| crystal | case | functional | remark | onset of the O K-edge absorption (where the cross-section reaches 0.25 Mb) [eV] | centroid of the O K-edge absorption (over 528 to 548 eV) [eV] | peak energy of the O K-edge absorption (1st of 4 peaks) [eV] | peak energy of the O K-edge absorption (2nd of 4 peaks) [eV] | peak energy of the O K-edge absorption (3rd of 4 peaks) [eV] | peak energy of the O K-edge absorption (4th of 4 peaks) [eV] |
|---|---|---|---|---|---|---|---|---|---|
| a-InGaZnO4 cooled at a rate of 3 × 10¹² K/s | O atom (neighbours Ga at 1.85 Å (which has 4 O), In at 2.09 Å (6 O), In at 2.20 Å (6 O)), defect-free, quenched sample 4, 1 eV broadening, energy scale calibrated to ZnO's measured peak | LAK with a full core hole on r2SCAN geometries | such values missed their lab check; a learned potential made the glass | 531.53 | 538.62 | 533.1 | 536.6 | 543.5 | 545.9 |